DFT results

formula	functional	intramolecular C–H bond length of the adsorbed species [Å]	C–C bond distance in the adsorbate [Å]
C2H6 on Al/Cu-terminated η2-CuAl(001) (axis setting b < c < a)	rev-vdW-DF2	1.10	1.52